Computed values

Within r2SCAN, Zr₄TaAl₃ (I4/mcm) is found to have a Ta NQCC (absolute value) of 1099 MHz and a highest Ta NQR frequency of 235 MHz.
NiSb₂F₈·6H₂O (P2₁/c) was studied in r2SCAN+U+rVV10, where its electric field gradient Vzz at Ni equals -1.80 ×10²¹ V/m², its EFG asymmetry parameter η at the Ni site equals 0.75, its Ni NQCC (absolute value) equals 7.04 MHz, its highest Ni NQR frequency equals 3.84 MHz, its electric field gradient Vzz at Sb equals -35.7 ×10²¹ V/m² and its EFG asymmetry parameter η at the Sb site equals 0.05.
ScRhZn (Cmcm) was studied in r2SCAN, where its hyperbolic bandwidth equals 0.00 eV and its absorptive part ε2 of the interband dielectric function averaged from 800 to 2500 nm equals 32.
Within r2SCAN, Ra₂PaF₁₁ (Ibam) is found to have an average Bader charge of Ra of 1.82 e, an average Bader charge of Pa of 3.31 e and an average Bader charge of F of -0.63 e.
rock-salt LaSb (Fm-3m) was studied in r2SCAN+rVV10, where its λ_dip (reflectance) equals 650 nm and its reflectance R(λ_dip) equals 35 %.
BiCo2F9 (C2) was studied in r2SCAN+U shifted to the HSE06 gap, where its principal refractive index at 589 nm (31° from a) equals 1.72, its nb(589 nm) equals 1.75 and its principal refractive index at 589 nm (axis inclined 32° to c) equals 1.83.
Within r2SCAN, Sc₄PtGa₃ (P4/mmm) is found to have an enthalpy of formation of -0.81 eV/atom.
K9Y3Si12O32F2 (P-1) was studied in r2SCAN, where its stiffness coefficient c24 equals 12.3 GPa, its stiffness coefficient c25 equals 1.2 GPa, its stiffness coefficient c26 equals -6.6 GPa, its stiffness coefficient c34 equals 10.0 GPa, its stiffness coefficient c35 equals -7.6 GPa and its stiffness coefficient c36 equals 2.1 GPa.
Rb₂Pt(CN)₄ (rubidium tetracyanoplatinate(II)) (Imma) was studied in r2SCAN, where its stiffness coefficient c11 equals 17.4 GPa, its stiffness coefficient c12 equals 10.5 GPa, its stiffness coefficient c13 equals 10.8 GPa, its stiffness coefficient c22 equals 52.5 GPa, its stiffness coefficient c23 equals 20.4 GPa and its stiffness coefficient c33 equals 41.1 GPa.
Within r2SCAN, CeIr₃Si₂ (P6/mmm) is found to have a maximum spin moment within an atomic sphere of 0.87 μ_B.
PbSe₃ (Pnma) was studied in r2SCAN+rVV10, where its average Bader charge of Pb equals 0.98 e and its average Bader charge of Se equals -0.33 e.
C15H18O3S2 (Cc) was studied in r2SCAN+rVV10, where its energy separation between the two highest valence bands equals 0.00 eV.